Calculated properties

- wurtzite AlN in P63mc, Ge on Al's site next to S on N's site, charge +1, spin 1/2, about Cs symmetry, nucleus: Ge with 3 N at 1.90 to 1.91 Å and 1 S at 2.34 Å, part of the defect and with the most spin: DFT-HSE06 (remark: this charge is never the stable one) quadrupole coupling eQVzz/h of ⁷³Ge 7.35 MHz, field-gradient asymmetry η 0.89, net spin on the atom (in its Voronoi cell) 0.345 electrons, net s spin on the atom (in its PAW sphere) 0.085 electrons, net p spin on the atom (in its PAW sphere) 0.121 electrons, net d spin on the atom (in its PAW sphere) 0.027 electrons
- rutile GeO2 in P42/mnm, Co on Ge's site, charge -2, spin 3/2, about D2h symmetry, nucleus: Ge with 6 O at 1.81 to 1.93 Å, 2.84 Å from the atom with the most spin, mean of 2 alike: PBEsol on HSE06 geometries quadrupole coupling eQVzz/h of ⁷³Ge -28.4 MHz, net spin on the atom (in its Voronoi cell) -0.002 electrons
- cubic diamond (carbon), O–Ge defect pair (O<sub>C</sub>–Ge<sub>C</sub>), charge +1, spin 1/2, about Cs symmetry, nucleus: Ge with 1 O at 1.77 Å and 3 C at 1.77 to 1.78 Å, part of the defect, 2.73 Å from the atom with the most spin: PBEsol on HSE06 geometries quadrupole coupling eQVzz/h of ⁷³Ge -149 MHz, net spin on the atom (in its Voronoi cell) 0.013 electrons
- sapphire (aluminum oxide), Ge–F defect pair (Ge<sub>Al</sub>–F<sub>O</sub>), charge -1, spin 1/2, about C1 symmetry, nucleus: Ge with 2 O at 1.94 to 1.95 Å, part of the defect and with the most spin: DD-PBE0 on HSE06 geometries (remark: this charge is never the stable one) quadrupole coupling eQVzz/h of ⁷³Ge 147 MHz, net spin on the atom (in its Voronoi cell) 0.562 electrons
- bixbyite yttria, Ge–F defect pair (Ge<sub>Y</sub>–F<sub>O</sub>), charge -1, spin 1/2, on the Y site with 6 O at a mean 2.28 Å, about C1 symmetry, nucleus: Ge with 2 O at 1.89 to 1.92 Å, part of the defect and with the most spin: DD-PBE0 on HSE06 geometries quadrupole coupling eQVzz/h of ⁷³Ge -44.6 MHz, net spin on the atom (in its Voronoi cell) 0.542 electrons
- monoclinic ZrO2 in P21/c, Cl on O's site next to Ge on Zr's site, charge 0, spin 1/2, on the O site with 3 Zr at a mean 2.09 Å, about C1 symmetry, nucleus: Ge with 4 O at 1.82 to 2.16 Å and 1 Cl at 2.43 Å, part of the defect and with the most spin: PBEsol on HSE06 geometries (remark: this charge is never the stable one; the sign means little, as η is near 1) quadrupole coupling eQVzz/h of ⁷³Ge -26.2 MHz
- α-quartz SiO2 in P3221, Ge on Si's site next to interstitial Cu, charge 0, spin 1/2, about C1 symmetry, nucleus: Ge with 4 O at 1.76 to 2.09 Å and 1 Cu at 2.33 Å, part of the defect, 2.33 Å from the atom with the most spin: DFT-HSE06 (remark: this charge is never the stable one) quadrupole coupling eQVzz/h of ⁷³Ge 42.1 MHz, field-gradient asymmetry η 0.37, net spin on the atom (in its Voronoi cell) 0.261 electrons, net s spin on the atom (in its PAW sphere) 0.122 electrons, net p spin on the atom (in its PAW sphere) 0.082 electrons, net d spin on the atom (in its PAW sphere) 0.008 electrons